Calculated properties

Task: estimate the optB88-vdW//rev-vdW-DF2 result for HCHO* → CH2* + O* on EtCp-precovered Rh(111) (1.9 EtCp/nm²) (1.57 nm² cell) (remark: not checked against measurements).
Answer: energy change of the surface reaction, each species adsorbed on its own -0.08 eV

Q: What does HSE06 on r2SCAN geometries give for an O atom (bonded to 2 In and 1 Ga; 3.86 Å from the defect) at an O vacancy (charge +2; the missing O was bonded to 3 In and 1 Ga; nearest metals In at 2.1 Å, In at 2.2 Å, In at 2.6 Å, Ga at 2.6 Å and In at 3.6 Å) in amorphous In-Ga mixed oxide with a molar In-to-Ga ratio of 3:1 (remark: such values missed their lab check; a learned potential made the glass)?
A: The ¹⁷O C_Q is 5.43 MHz.